DFT results

At the PET-OMAD-S (machine-learned potential) level, Ag3 Cu1 Ge8 Hf4 [#121] shows a compression modulus of 119 GPa.

At the HISS level, a neutral silicon vacancy defect (next to 1 Mo, 2 Ru and 6 Zr) in Mo1 Ru2 Si3 Zr3 [#8] (27 atoms/cell) shows a DOS within ~0.4 eV of EF of 0.272 states/eV per atom.

According to HSE06, Cs1 K3 Li2 Sb2 [#6] has a mean K–neighbor distance (13 nearest neighbors) of 3.962 angstrom and a mean Cs–neighbor distance (13 nearest neighbors) of 3.964 angstrom.

According to HSE06, a tin dopant on an aluminum site in Al2 Pd5 Y1 [#69] (1 of 8 replaced) has a substitution energy E_sub of 1.4 eV.

According to r2SCAN+rVV10, an antimony dopant on a tellurium site (next to 1 Nb and 2 W) in Mo1 Nb1 Te8 W2 [#25] (1 of 16 replaced) has a DOS within ~0.4 eV of EF of 0.351 states/eV per atom.

At the PBEsol level, a phosphorus dopant on a nitrogen site (site 4 of 6) in N6 Ta3 Ti1 W2 [#156] (5.56% P doping) shows a DOS within ~0.4 eV of EF of 0.358 states/eV per atom, a spin polarisation near the Fermi level of -1.12 %, a total spin magnetic moment of the cell of 0.211 μ_B and a maximum site-projected spin moment of 0.031 μ_B.

At the PBEsol level, K3NiO2 [P41212] shows a maximum site-projected spin moment of 0.746 μ_B.

According to LDA, a (100) slab of Co2 Cr1 Fe1 [#119] (3.5 Å thick film) (remark: doubtful: it includes the strain energy of another functional's geometry) has a surface energy γ of 4.1 J m⁻².